Calculated properties

At the HSE level, Hg$_{2}$GeSe$_{4}$ (space group I$\bar{4}$) shows a calculated energy band gap of 1.2 eV. In experiments on it, the band gap is 1.17 eV (low-temperature tetragonal). According to rev-vdW-DF2, pilsenite (Bi$_{4}$Te$_{3}$) (space group R$\bar{3}$m) has a calculated energy band gap of 0.0 eV. At the HSE level, SnCN$_{2}$ (space group R$\bar{3}$m) shows a calculated energy band gap of 1.0 eV. At the r²SCAN level, CsIr$_{2}$In$_{6}$Ga$_{3}$ (space group P6/mmm) shows a calculated energy band gap of 0.0 eV.